Calculated properties

According to DD-r2SCAN, Cu incorporated on the La sublattice (Cu_La) in A-type La2O3 (lowest-energy configuration for each charge state) (remark: the supercell may bias an open shell's anisotropy; not checked against measurements) has a lowest principal value of the elastic dipole (positive if it expands the crystal) (charge -1, Fermi level at the valence band top) of -8.0 eV, a middle principal value of the elastic dipole (positive if it expands the crystal) (charge -1, Fermi level at the valence band top) of -0.5 eV and a highest principal value of the elastic dipole (positive if it expands the crystal) (charge -1, Fermi level at the valence band top) of 2.1 eV. According to rev-vdW-DF2, Ta(HBr)(NH)Br on N-terminated ε-TaN(10-11) has a shortest bond from adsorbate Ta to surface N of 2.10 Å, a shortest bond from adsorbate Ta to surface Ta of 2.73 Å, a shortest bond from adsorbate Br to surface Ta of 2.74 Å, a shortest bond from adsorbate N to surface Ta of 2.16 Å, a longest Ta-Br bond length within the adsorbate of 2.68 Å and a Br-H bond length within the adsorbate of 1.51 Å. According to rev-vdW-DF2, the BH2N(C(CH3)(NCH3))(CH3) surface species on copper (111) has a C-C bond length within the adsorbate of 1.51 Å. According to harmonic transition-state theory on optB88-vdW//rev-vdW-DF2, the dissociation of adsorbed BCl2 into adsorbed BCl and Cl on Mo(111) (remark: the same calculation in rev-vdW-DF2 missed its lab check on barriers) has a log10 of the forward rate constant in s⁻¹ (200 °C) of 11.9, a log10 of the forward rate constant in s⁻¹ (300 °C) of 12.0, a log10 of the forward rate constant in s⁻¹ (400 °C) of 12.1 and a log10 of the backward rate constant in s⁻¹ (300 °C, per site at unit coverages) of 0.3. At the DD-RSH-CAM level, Zn incorporated on the Mo sublattice (Zn_Mo) in 3R-MoS2 (remark: a charge may not be stable) shows a lowest stable charge of -3 e. According to r2SCAN, an In atom (bonded to 5 O; 3.52 Å from the defect) at an O vacancy holding one H (charge -1; as H on metal; the missing O was bonded to 3 In; nearest metals In at 1.5 Å, In at 2.2 Å, Ga at 2.5 Å, In at 2.7 Å and In at 3.5 Å) in amorphous In-Ga-Zn oxide (In:Ga:Zn = 3:1:2) (remark: such values missed their lab check, which had only other elements; a learned potential made the glass; it may ionize in a larger cell; metals trap two of the electrons, and in HSE06 such forms are almost never as stable as charge +1; includes a lasting rearrangement of the glass) has a quadrupole coupling C_Q of ¹¹⁵In of -171 MHz and a field-gradient asymmetry η of 0.89. At the r2SCAN on r2SCAN+rVV10 geometries level, a surface Hf atom (bonded to 6 O, and to C of the adsorbate; 0.9 Å below the adsorbate-free surface's top heavy atom) beside intact adsorbed AlMe2Cl on clean m-HfO2(-111) (coverage = 0.76/nm2) shows a Bader charge of Hf (ground state) of 2.64 e and a Bader charge of Hf (with the core hole, counting its charge) of 2.75 e. At the HSE06-D3(BJ)//r2SCAN+rVV10 level, the reaction N-H* + hexyne → N-(hexyne·H)* (hexyne = 3-hexyne) on amorphous Si3N4 surface with 4.3 NH2 nm⁻² and 4.3 NH nm⁻² (1.16 nm² supercell) (remark: r2SCAN+rVV10 missed its lab check on barriers; its edge-sharing tetrahedra may be unusually reactive; one patch of a glass that a learned potential made; the slab has a lower form) shows an activation barrier (from the adsorbed state) of 1.98 eV and a transition-state energy (relative to the separated reactants) of 1.15 eV. At the RPBE//r2SCAN+rVV10 level, the reaction C2H2(g) → C2H2* (addition to dangling bonds; one C atom bonds to each site) at the two atoms of one dimer (bare Ge and bare Ge) on otherwise H-passivated Ge(001)-2×1 surface (2.56 nm² surface cell) (remark: r2SCAN+rVV10 missed its lab check on barriers) shows an activation barrier (from the adsorbed state) of 0.20 eV, a transition-state energy (relative to the separated reactants) of 0.18 eV and a reverse barrier of 1.53 eV. At the PBEsol level, the band of the Si-H stretch of SiH bonded to three Si (one mode per cell) at the reacting site after the step AsH3(g) → AsH2* + H* (at the two atoms of one dimer (bare Si and bare Si)) on clean Si(001)-2×1 (2.4 nm² cell) (remark: the product may have lower forms) shows a harmonic wavenumber of 2099 cm-1. According to LDA, wurtzite AlN with In on 33.3% of the cation sites ((0001) film at +3% biaxial strain, one quasi-random Al32In16N48 cell) (remark: not checked against measurements) has a static permittivity perpendicular to c (at fixed strain) of 10.13 and a static permittivity along c (at fixed strain) of 11.61. According to CCSD(T)//ωB97X-D3(BJ), SiF2BrI → SiF2Br + I (gas phase) (remark: not checked against measurements) has a bond dissociation energy at 0 K of 3.22 eV. At the RPBE on rescaled rev-vdW-DF2 geometries level, outward N diffusion at Rh(111) (N coverage 1.8 nm⁻², lowest-energy subsurface site (depth ≤ 2.15 Å) → lowest-energy adsorption site) shows an overall barrier (without zero-point energy) of 0.05 eV. According to r2SCAN+rVV10, the reaction In (adatom) + Ga (top layer) → In (top layer) + Ga (adatom) (an adatom's exchange into the top layer) on clean GaN(11-20) surface (1.14 nm² surface cell) has a zero-point correction to the reaction energy of -0.01 eV. According to r2SCAN+rVV10, the reaction TiCl4 → TiCl3* + Cl* at a full inhibitor layer of bis(dimethylamino)dimethylsilane (bound by SiMe2(NMe2)2 → SiC6H17N2* + ½ H2; 1.9 per nm²) on pristine Ru(0001) (1.57 nm² supercell) (remark: not checked against measurements; the inhibitors move aside, over an unknown barrier; the top may be a constrained point on the way into the layer) has a transition-state energy (relative to the separated reactants) of -0.97 eV and a shift of the transition-state energy by the inhibitor (inhibited less uninhibited surface, each at its best site) of 2.36 eV. According to PBEsol, NiAl in Pm-3m (stretched along [111] with all other stress components relaxed to a constant 2 GPa hydrostatic tension, stress and strain in excess of their hydrostatic values) (remark: not checked against measurements; in r2SCAN an instability sets in before the peak) has an ideal tensile strength (first peak of the true stress) of 22.1 GPa and an engineering tensile strain at the peak stress of 25 %.